PdFeB2 (Amm2, #38) was studied in DFT-PBE, where its E_f equals -0.10 eV atom⁻¹.
When Ni2Si (anti-PbCl2 type, low-temperature form, Pnma) is measured, the formation enthalpy is -132 kJ/mol (298 K). θ-dinickel silicide was studied in DFT (LDA), where its E_f equals -0.55 eV atom⁻¹.